DFT results

Cu (space group Fm-3m, No. 225), free-standing (110) nanofilm (thickness 1.14 nm), 9 atomic planes, ordered array of 5.5 N adatoms per nm² on the upper surface by r²SCAN (remark: this method missed its lab check on elements' work functions; the adsorbed layer is unstable against desorbing as molecules) -> WF (avg. of top and bottom faces) 4.63 eV
hydroxylated m-HfO2(-111) with terminal and bridging OH coverages of 2.3 and 2.3 nm⁻², N atom (in C4H12N2Zr; bonded to 2 C and Zr) of the adsorbed product of the step O-H* + O-Zr(NMe2)3* → (O)2Zr(NMe2)2* + HNMe2 (earlier: Zr(NMe2)4 binds at O-H and loses NMe2 as HNMe2), 0.76 nm⁻² coverage by HSE06 ΔSCF on r²SCAN+rVV10 geometries (remark: not checked against measurements; the product may have lower forms) -> N 1s BE shift vs. N bonded to 2 C and Zr in TDMAZ vapor -0.23 eV
cubic diamond (C), substitutional Ir, total spin moment of 0 μB in the +1 charge state and 1 μB in the 0 charge state by r²SCAN (remark: such barriers missed their lab check, and real ones can be far lower) -> electron capture barrier from Marcus theory (initial charge state +1) 1.72 eV
clean TiN(100) surface, one impact of a neutral 25 eV Xe atom, normal incidence, on a line 1.08 Å from N at the top and 1.12 Å from Ti 0.2 Å below the top, slab at 0 K, depth measured down from the highest host atom, negative above it by r²SCAN molecular dynamics (remark: one trajectory, not a mean) -> distance from the projectile to the nearest atom at 60.6 fs 2.13 Å, distance from the projectile to the nearest atom at 102.7 fs 2.52 Å, distance from the projectile to the nearest atom at 175.7 fs 2.56 Å, distance from the projectile to the nearest atom at 198.1 fs 2.60 Å, distance from the projectile to the nearest atom at 216.1 fs 2.81 Å, distance from the projectile to the nearest atom at 250.6 fs 3.58 Å
IrSi (space group Pnma, No. 62), MnP prototype, b < a < c setting, pure shear stress on (100) along [010], other strains free to relax by PBEsol (remark: not checked against measurements) -> shear strain (engineering) at peak stress 21 %
amorphous Ga2O3, O atom (bonded to 3 Ga; 3.70 Å from the defect) at an O vacancy with one H 2.4 Å away (charge -1; as H on metal; the missing O was bonded to 4 Ga; the metals nearest to the vacant site are Ga at 1.2 Å, Ga at 1.5 Å, Ga at 3.2 Å, Ga at 3.4 Å and Ga at 3.4 Å) by r²SCAN (remark: such values missed their lab check; a learned potential made the glass; metals trap two of the electrons) -> ¹⁷O quadrupolar coupling constant C_Q 5.62 MHz, asymmetry parameter of the nuclear quadrupole interaction 0.09
Rh (space group Fm-3m, No. 225), Mg randomly substituted for Rh, N_defects/N_sites = 5.8/100, static ions, directional average by r²SCAN + Kubo-Greenwood on PBEsol geometries -> residual resistivity ρ0 19.1 μΩ·cm, residual electrical resistivity normalized by defect concentration 3.3 μΩ cm per % of sites
rupture of the Si–O linkage of Si(CH2Cl)(CH3)2–OSiH3 by aqueous HF, as a cluster model of a silylated oxide or low-k film, plus 3 explicit H2O, etchant conc. 1 M, proceeding associatively by PBE0-D3(BJ)/SMD//B3LYP-D4 (remark: this method missed its lab check; in ωB97M-V/SMD it lies below a neighboring minimum, so is no barrier from that side) -> relative Gibbs free energy of TS1 (Si-F bond forming and 2 H transfers, 25 °C, separated reactants set to zero) 103.4 kJ mol⁻¹, free energy at 25 °C of the transition state TS2 for Si–O cleavage with 2-fold H transfer relative to the reactants at infinite separation 99.2 kJ mol⁻¹
regular O atom (as a self-trapping site) near the interface of amorphous HfO2 on amorphous In3GaZn2O8, 4.3 Å from interface 2 in a-In3GaZn2O8, coordinated by 3 In by HISS (remark: one site in one model; shallow levels aren't counted) -> thermodynamically stable charge state for all Fermi levels in the gap of amorphous In3GaZn2O8 0.00 e
cubic BN, Pt interstitial by r²SCAN (remark: the guest may have taken a host atom's site) -> r_min(Pt–B), charge state q = +1 1.88 Å, r_min(Pt–B), charge state q = 0 1.86 Å, r_min(Pt–N), charge state q = -1 1.91 Å
O vacancy near the Al2O3/In-terminated InP(001) interface, 3.5 Å into the amorphous Al2O3 from interface 1, the upper cation-terminated (001) face of InP against Al2O3, at a site bonded to 3 Al, Fermi level at the VBM of InP, against O2 molecules by r²SCAN (remark: one site in one model; not checked against measurements) -> formation energy of the defect with charge q = +1 6.39 eV, formation energy of the defect with charge q = 0 6.98 eV
amorphous In-Ga-Zn oxide (In:Ga:Zn = 2:1:1), In atom (with a share of the trapped electrons; neighbours O at 2.08, 2.15 and 2.18 Å; nearest metal In at 2.85 Å; 2.3 Å from the defect) at an O vacancy holding one H (charge -1; as H on metal; the missing O was bonded to 1 In and 2 Ga; nearest metals Ga at 1.9 Å, Ga at 2.0 Å, In at 2.3 Å, In at 3.0 Å and Zn at 3.5 Å) by LAK ΔSCF on r²SCAN geometries (remark: not checked against measurements; a learned potential made the glass; it may ionize in a larger cell; metals trap two of the electrons, and in HSE06 such forms are almost never as stable as charge +1; without the cell's charged background, about 0.2 eV higher per unit of positive charge) -> In 3d core-level binding energy shift relative to the In average in the defect-free film -0.56 eV
Au (space group Fm-3m, No. 225), free-standing (111) nanofilm (thickness 0.71 nm), 3 layers of atoms, upper face decorated with ordered oxygen adatoms (6.8 nm⁻²), J ∥ [10-1], T = 300 K by RPBE on rescaled r²SCAN geometries (remark: not checked against measurements; partly reconstructed from the ideal cut) -> conductance per unit width in the ballistic limit (Fermi energy shifted by -0.2 eV) 4.37 G₀/nm, conductance per unit width in the ballistic limit (Fermi energy shifted by -0.1 eV) 4.62 G₀/nm, conductance per unit width in the ballistic limit (Fermi energy shifted by +0.1 eV) 4.38 G₀/nm, conductance per unit width in the ballistic limit (Fermi energy shifted by +0.2 eV) 4.35 G₀/nm
amorphous In-Ga-Zn oxide (In:Ga:Zn = 2:2:1), O atom (neighbours Zn at 1.94 Å (which has 4 O), In at 2.17 Å (5 O), In at 2.23 Å (6 O), In at 2.29 Å (6 O)), defect-free, quenched sample 1, 1 eV broadening, energy scale calibrated to ZnO's measured peak by r²SCAN with half a core hole (remark: not checked against measurements; a learned potential made the glass) -> O K-edge absorption cross section at the 1st of 4 peaks 0.87 Mb, O K-edge absorption cross section at the 2nd of 4 peaks 0.90 Mb, O K-edge XANES peak cross-section (peak 3 of 4) 0.87 Mb, absolute height of the 4th of 4 oxygen K-edge XAS peaks 1.11 Mb
Si2H6* → SiH3SiH2* + H* on I-precovered, Si-terminated tetragonal MoSi2(112) (5.6 I/nm²), periodic surface cell of 1.24 square nanometres by r²SCAN+rVV10//rev-vdW-DF2 (remark: not checked against measurements; the surface itself rearranges; the layer rearranges into a higher form than its reference, and a lower one may exist; the search may have missed a lower arrangement of the layer) -> reaction energy with each species adsorbed separately -0.31 eV
OH-terminated 4H-SiC(0001), one OH per outermost Si atom, ordered monolayer of the aminosilane C15H35NSi (O-H* + R-SiMe2(NMe2) → O-SiMe2R* + HNMe2, R = undecyl), packing density 2.44 molecules/nm², 1 per supercell by r²SCAN+rVV10 on rev-vdW-DF2 geometries (remark: this kind of calculation missed its lab check; on the hexagonally stacked one of this polytype's two terraces; such changes were mostly too negative; the uncoated slab has two close forms, which differ in work function) -> work function change upon coating (vacuum level shift, no band bending) -0.20 eV
HfSiO4 (space group I41/amd), Ti on Hf's site next to a vacancy of O, charge -1, spin 1/2, about Cs symmetry by PBEsol on HSE06 geometries -> sum of Hf atomic spin populations 0.01 electrons, sum of O atomic spin populations 0.07 electrons, sum of Si atomic spin populations 0.00 electrons, sum of Ti atomic spin populations 0.92 electrons
amorphous InZnO_x (In/Zn = 1/2), O atom (bonded to 1 In and 3 Zn; 3.50 Å from the defect) at an O vacancy (charge 0; the missing O was bonded to 4 Zn; nearest metals Zn at 1.6 Å, Zn at 1.7 Å, Zn at 1.8 Å, Zn at 2.4 Å and Zn at 3.4 Å) by r²SCAN (remark: not checked against measurements; a learned potential made the glass; with the core hole its sign may differ) -> ΔEB(O 1s, initial state) with respect to the pristine-film O average -0.17 eV, initial-state contribution to the O 1s binding energy shift, referenced to the same atom with no defect present -0.05 eV
bare Ni(111), ordered monolayer of the sulfonic acid C6H6O3S (R-SO3H → RSO3* + ½ H2, R = phenyl), 4.81 molecules per nm², 2 per cell by rev-vdW-DF2 (remark: this kind of calculation missed its lab check) -> monolayer thickness (top atom of the uncoated surface to top atom of the molecules, excluding H) 7.0 Å
bare GaP(110), reaction Sb(CH3)3(g) → Sb(CH3)2* + CH3* (dissociative adsorption; Sb(CH3)2 goes to the P atom and CH3 to the Ga atom) at two bonded surface atoms (bare Ga and bare P), computational cell spanning 1.25 nm^2 by r²SCAN+rVV10 (remark: this method missed its lab check on barriers; a higher saddle may lie on the way) -> E_act (adsorbed reactants → TS) 1.78 eV, barrier height measured from the separated reactants 0.56 eV, Ea (reverse) 2.06 eV
diamond cubic Si (space group Fd-3m), Zn on Si's site next to interstitial Co, charge 0, spin 1/2, about Cs symmetry, nucleus: Si with 4 Si at 2.34 to 2.36 Å, 4.8 Å from the atom with the most spin by HSE06 (remark: the ground state is unsure; may be spin-contaminated; the isotropic part lacks core polarization) -> ²⁹Si HFC Axx (principal value of smallest magnitude) 13.5 MHz, intermediate-magnitude principal value of the ²⁹Si hyperfine tensor 13.9 MHz, ²⁹Si A-tensor eigenvalue of greatest magnitude 30.0 MHz
amorphous In-Ga-Zn oxide (In:Ga:Zn = 3:2:1), In atom (with a share of the trapped electrons; neighbours O at 2.15, 2.24 and 2.32 Å; nearest metal Ga at 2.67 Å; 4.01 Å from the defect) at interstitial H (charge -1; as a hydroxyl; nearest metals Ga at 2.4 Å, In at 2.7 Å, Ga at 2.8 Å, Ga at 3.0 Å and Ga at 3.0 Å) by HSE06 on r²SCAN geometries (remark: such values missed their lab check, which had only other elements; a learned potential made the glass; metals trap two of the electrons, and in HSE06 such forms are almost never as stable as charge +1) -> C_Q(¹¹⁵In) -448 MHz, asymmetry parameter of the nuclear quadrupole interaction 0.46
baddeleyite (ZrO2), La–Ge defect pair (La_Zr–Ge_Zr), charge 0, spin 1/2, about C1 symmetry, nucleus: Zr with 7 O at 2.02 to 2.37 Å, 2.13 Å from the atom with the most spin by r²SCAN on HSE06 geometries (remark: a lower, rearranged state exists; the isotropic part lacks core polarization; in a test radical the isotropic part was over 25% off the all-electron value) -> Zr-91 spin-dipolar hyperfine constant A_dip (A∥ = A_iso + 2A_dip) -0.68 MHz
free-standing (011) slab of monoclinic (P21/c) Hf0.5Zr0.5O2 with 8 cation layers, alternating Hf and Zr planes, 3 NH3 adsorbed per 38 Å² cell on each surface by r²SCAN+rVV10 (remark: not checked against measurements; sensitive to the arrangement of H) -> average bond length of NH2 bonded to 2 cations on the surface with the higher vacuum level 2.26 Å, mean Bader charge on NH2 coordinated to 2 cations on the higher-vacuum-level side -0.63 e, mean bond length of NH3 with 1 nearest-neighbour cation at the face of higher vacuum energy 2.43 Å, mean Bader charge on NH3 coordinated to 1 cation on the higher-vacuum-level side 0.04 e, avg. O bond length (O CN = 3, higher-E_vac side) 2.12 Å, ⟨q_Bader⟩ of O bound to 3 cations at the higher-E_vac surface -1.32 e
cubic SrTiO3 (Pm-3m) doped with Cl on 2.08% of the O sites (1.0×10²¹ cm⁻³), periodic dopants in the neutral charge state, lattice vectors of the r2SCAN-relaxed undoped host, spin-orbit effects omitted by r²SCAN (remark: not checked against measurements; forms that distort the whole host were lower) -> dopant-induced energy shift of the lowest-lying state split from the valence-band edge -0.081 eV, spectral weight w of the lowest-lying state split from the VB edge 63 %, energy shift upon doping of the second-lowest component of the split valence band maximum 0.006 eV, Bloch spectral weight of the second level of the split VBM in order of increasing energy 33 %
Mo substituting for Al at the coincidence interface of NiAl(110) with bcc Ta(110), one solute atom per 0.70 nm², matched at 2:3 surface cells, rotated by 0°, Ta strained by 0.1% and 0.1% by PBEsol (remark: the same calculation in r2SCAN missed its lab check; an idealized interface, with no sites tried inside the Ta; the conductor would break within itself first) -> free-surface minus interface segregation energy per solute atom (Rice-Wang, negative = embrittling), with the solute on the Ta fracture surface 2.40 eV
adsorbed Ta monomer on Ir(111) stretched biaxially by 1.5% by transition-state theory on RPBE with r²SCAN+rVV10's prefactor (remark: not checked against measurements) -> site-to-site jump frequency per path along the easiest direction at 25 °C 740 s⁻¹, site-to-site jump frequency per path along the easiest direction at 100 °C 61000 s⁻¹, site-to-site jump frequency per path along the easiest direction at 250 °C 9.3e+06 s⁻¹, site-to-site jump frequency per path along the easiest direction at 400 °C 1.5e+08 s⁻¹
wurtzite-type GaN with chromium substituted on 4.17% of the cation sites, σ = 0, Ga46Cr2N48 SQS (one configuration), homogeneous P reversal, wurtzite → h-BN-like → inverted wurtzite by HSE06 on r²SCAN+rVV10 geometries -> calculated bandgap (at the transition state) 2.48 eV
amorphous InZnO_x (In/Zn = 1/1), In atom (neighbours O at 2.12, 2.17, 2.19, 2.20, 2.22 and 2.36 Å; nearest metal Zn at 3.02 Å), no defects, quench #6 by r²SCAN (remark: not checked against measurements; a learned potential made the glass) -> ΔEB(In 1s, initial state) with respect to the pristine-film In average -0.06 eV
otherwise H-terminated Ge(110), reaction F* + H* → HF(g) (recombinative desorption) at two bonded surface atoms (Ge-F and Ge-H), 1.36 nm² simulation cell by rev-vdW-DF2//r²SCAN+rVV10 (remark: r2SCAN+rVV10 missed its lab check on barriers) -> activation energy barrier (Ea) 1.88 eV, reverse activation barrier measured from the adsorbed final state 0.78 eV
an extra Ga atom in amorphous TaC, relaxed from the largest voids, mean over sites by r²SCAN (remark: not checked against measurements; a learned potential made the glass; the glass settled further at some sites; an estimate, as the glass settled further at some sites) -> dissolution energy relative to bulk Ga 0.51 eV
a-InGaZnO4 obtained at a quenching rate of 3 K ps⁻¹, In atom (bonded to 6 O; to 5 O without the defect; 3.89 Å from the defect) at an O vacancy with one H 2.2 Å away (charge -1; as H on metal; the missing O was bonded to 1 In, 1 Ga and 2 Zn; the metals nearest to the vacant site are Ga at 1.7 Å, Zn at 1.8 Å, Zn at 2.3 Å, In at 2.4 Å and Zn at 2.9 Å) by LAK on r²SCAN geometries (remark: such values missed their lab check, which had only other elements; a learned potential made the glass; metals trap two of the electrons, and in HSE06 such forms are almost never as stable as charge +1) -> C_Q(¹¹⁵In) 316 MHz